Crystal	Space group	Case	Functional	Density of states within about 0.4 eV of the Fermi energy [states/eV per atom]
In3AlN2As2	Pm	-	r2SCAN	0.093
Mo3C2Si	No. 194	point defect W(Mo) (6-fold site), 1 in 24	PBEsol	0.664